{"compound": "rhombohedral Y8PtSe3S4", "space_group": "R-3m, #166", "system": "neutral V_{Y} (next to 3 S and 3 Se), 64-atom cell", "method": "r2SCAN", "N(E) within ~0.4 eV of EF [states/eV per atom]": 0.424}
{"compound": "trigonal Pt2Al3", "space_group": "P-3m1, #164", "system": "Li_{Pt}, 1 in 12", "method": "HSE06", "N(E) within ~0.4 eV of EF [states/eV per atom]": 0.169}
{"compound": "rock-salt HfN", "system": "Sb_{Hf}, 1 in 27", "method": "M06-SX", "N(E) within ~0.4 eV of EF [states/eV per atom]": 0.218}
{"compound": "monoclinic FeMnPtPd2Ni3", "space_group": "Pm, #6", "method": "HISS", "remark": "doubtful: the cell isn't fully relaxed", "calculated energy band gap [eV]": 0.0}